Computed values

V3TiC2N2 (No. 139) by r2SCAN meta-GGA → density of states within about 0.2 eV of the Fermi level 0.603 states/eV per atom
In2AlAg (No. 38) by optB88-vdW → density of states within about 0.2 eV of the Fermi level 0.394 states/eV per atom, mean Fermi velocity 10.59 10⁵ m/s